crystal, system, method, remark, "permeation barrier (highest point on the lowest-barrier path through the glass, relative to the free gas) [eV]", "bottleneck energy of the easiest diffusion path through the glass, relative to the most stable site [eV]", zero-point energy (ZPE) correction to the energy barrier for permeation [eV]
a-CaMgSi₂O₆, "one triplet O2 molecule, at one cell's bottleneck, in a ring of 2 Ca, 1 Mg, 4 Si and 7 O atoms, centred 2.2 Å from the nearest atom of the undisturbed glass, closest contact O to O 2.40 Å", r2SCAN+rVV10, not checked against measurements; a learned potential made the glass; bonds of the glass change; the search can miss sites where the gas takes an electron or reacts, 1.24, 1.58, 0.05